| formula | space group | functional | magnetic moment [μB/atom] |
|---|---|---|---|
| Ni<sub>3</sub>Ga<sub>2</sub>Si<sub>3</sub> | #166 | r²SCAN | 0.00 |